When a surface Mo atom (bonded to 10 Mo, and to Cl of the adsorbate; level with the adsorbate-free surface's top heavy atom; one of 4 alike) beside reacted BCl3 (split into BCl (on Mo) and 2 × Cl (on Mo)) on bare Mo(110) surface (coverage 0.89 per nm²) is calculated with RPBE ΔSCF on r²SCAN+rVV10 geometries (remark: its lab check passed, but had no case like this; other products may be lower), the Fermi-referenced Mo 3d5/2 XPS binding energy calibrated to a single measured peak is 227.73 eV and the molybdenum 3d5/2 core-electron binding energy shift (ΔCEBE) from the same level in the substrate is -0.16 eV.